Q: What does MACE-MPA-0 (machine-learned potential) give for AgPtAu2 (P-6m2, no. 187)?
A: The lowest optical phonon at the zone centre (negative if imaginary) is 33.04 cm⁻¹.

Q: What does PBE+D3(BJ) give for Sc2Cl3Br3 (R3, no. 146)?
A: The shear modulus (Hill average) is 8.52 GPa, the Young's modulus (Hill average) is 21.47 GPa, the elastic constant C11 is 41.53 GPa, the elastic constant C12 is 14.93 GPa and the elastic constant C13 is 3.29 GPa.

Task: estimate the GFN1-xTB (tight binding) result for RuCo3Si8 (C2/m, no. 12).
Answer: shear modulus (Hill average) 32.76 GPa, Young's modulus (Hill average) 92.05 GPa, Poisson's ratio (Hill average) 0.405, longitudinal speed of sound in a polycrystal 6.513 km/s, transverse speed of sound in a polycrystal 2.602 km/s and elastic Debye temperature 360.9 K

Task: estimate the rev-vdW-DF2 result for 1T-iridium ditelluride (remark: without LO-TO splitting).
Answer: highest zone-center phonon frequency 165 cm⁻¹

Q: What does WC give for V4AlS8 (F-43m, no. 216) (remark: doubtful: it includes the strain energy of another functional's geometry)?
A: The formation energy is -1.1 eV per atom.

Q: What does PBEsol give for ScAlN2 (R-3m, no. 166) (+1% biaxial strain in (10-10), no Poisson relaxation)?
A: The hole mass (harmonic mean over directions) is 0.485 m_e, the energy relative to the unstrained cell is 3.284 meV/atom and the mean in-plane stress, positive in tension is 5.598 GPa.

Q: What does PBEsol give for ZnCdSn2O6 (R3, no. 146)?
A: The density is 6.956 g/cm³, the mean distance to the nearest neighbour is 2.065 Å, the lattice constant a is 5.415 Å, the lattice constant c is 14.42 Å and the mean distance from the Zn site to its 6 nearest neighbours is 2.172 Å.

Task: estimate the PBEsol result for BaZrIn6 (P4/mmm, no. 123).
Answer: density of states within about 0.2 eV of the Fermi level 0.489 states/eV per atom

Task: estimate the PBEsol result for MgZnSi2N4 (P21, no. 4) (-0.8% [100] uniaxial strain).
Answer: mean electron effective mass 0.36 electron masses

Task: estimate the PBE+D3(BJ) result for SnSiO4 (F222, no. 22) (ε_biax = -1% in the (001) plane).
Answer: calculated band gap 2.5 eV

Q: What does PBEsol+D3(BJ) give for a 2D sheet of stannic sulfide?
A: The lowest optical phonon at the zone centre (negative if imaginary) is 200.2 cm⁻¹.

Q: What does SevenNet-0 (machine-learned potential) give for CdMnSSe (R3m, no. 160) (ε_biax = -1% in the (0001) plane)?
A: The energy relative to the unstrained cell is 1.612 meV/atom and the mean in-plane stress, positive in tension is -1.242 GPa.